At the r²SCAN+rVV10 level, S_Se substitutional impurity in free-standing monolayer SnSe with a puckered honeycomb lattice shows a favored charge state with the Fermi energy at the gap centre of 0.00 e.
According to HSE06, V_O in amorphous In-Zn-O (In:Zn = 2:1 at. ratio) (168-atom model no. 7, E_F = E_CBM, chemical potential from ½O₂) (remark: a learned potential made the glass; not checked against measurements; corrected for the glass's own relaxation) has a ΔE_f(min) + ΔE_m(long-range) for charge state +2 of 2.57 eV.
According to scalar-relativistic PBE0, an isolated pair of neutral Sr and Mo atoms (lowest electronic state found, spin-unrestricted) (remark: unlike r2SCAN's) has a N↑ − N↓ at 0.3 Å separation of 2, a N↑ − N↓ at 1.4 Å separation of 2, a N↑ − N↓ at 1.5 Å separation of 2, a N↑ − N↓ at 1.6 Å separation of 2 and a N↑ − N↓ at 1.8 Å separation of 2.
At the LAK on r²SCAN geometries level, an In atom (bonded to 6 O; to 5 O without the defect; 2.63 Å from the defect) at interstitial H (charge -1; as a hydroxyl; nearest metals In at 2.6 Å, In at 2.7 Å, In at 2.8 Å, In at 2.9 Å and In at 2.9 Å) in amorphous-phase In₂O₃ (remark: such values missed their lab check, which had only other elements; a learned potential made the glass; it may ionize in a larger cell; metals trap two of the electrons, and in HSE06 such forms are almost never as stable as charge +1; includes a lasting rearrangement of the glass) shows a nuclear quadrupole interaction constant C_Q(¹¹⁵In) of -332 MHz.